At the LDA level, CuAl2 (Cmcm) (on the lattice of RhAl2) shows a density of states within about 0.2 eV of the Fermi level of 0.365 states/eV per atom. According to vdW-DF3-opt2, TiRu5Al4 (P4/mmm) has a density of states within about 0.2 eV of the Fermi level of 0.763 states/eV per atom.